PBEsol on HSE06 geometries predicts that the C–Ga complex (CO–GaZr) in monoclinic ZrO2 (charge 0, spin 1/2, on the O site with 3 Zr at a mean 2.09 Å, about C1 symmetry, nucleus: C with 1 O at 1.43 Å, 1 Ga at 1.92 Å and 2 Zr at 2.21 to 2.76 Å, part of the defect and with the most spin) (remark: this charge is never the stable one) has an isotropic ¹³C hyperfine coupling a of 77.6 MHz, an axial ¹³C hyperfine coupling b (A∥ = a + 2b) of 60.4 MHz and a net spin on the atom (in its Voronoi cell) of 0.661 electrons. r2SCAN on HSE06 geometries predicts that Be on C's site next to Sn on C's site in C (Fd-3m) (charge +1, spin 1/2, about Cs symmetry, nucleus: C with 4 C at 1.52 to 1.56 Å, 1.52 Å from the atom with the most spin, mean of 2 alike) (remark: in a test radical the isotropic part was over 25% off the all-electron value) has an isotropic ¹³C hyperfine coupling a of -5.35 MHz and an axial ¹³C hyperfine coupling b (A∥ = a + 2b) of 2.69 MHz.